DFT results

The (11-20) surface of Ta2Nb [P-3m1] was studied in r2SCAN, where its E_vac − EF equals 4.75 eV.

A (10-11) slab of hexagonal YNbN2 [P6_3/mmc, No. 194] was studied in r2SCAN, where its E_vac − EF equals 3.09 eV.

Within r2SCAN, a (105) slab of tetragonal YMn2Si2 [I4/mmm, No. 139] is found to have an E_vac − EF of 3.62 eV.

A (100) slab of monoclinic Ca2PtCu [P2_1/m, No. 11] was studied in r2SCAN, where its E_vac − EF equals 2.42 eV.

A (01-15) slab of rhombohedral Tl2Hf5N3 [R-3m, No. 166] was studied in r2SCAN, where its E_vac − EF equals 3.56 eV.

The (001) surface of Pd4Cu [I4/mmm] was studied in r2SCAN, where its E_vac − EF equals 5.11 eV.

Within r2SCAN, a (101) slab of orthorhombic Co3Al2B2 [Cmmm, No. 65] is found to have an E_vac − EF of 4.94 eV.

Within r²SCAN+rVV10, the (0001) surface of Pd2AuTe6 [P-31m] is found to have an E_vac − EF of 4.95 eV.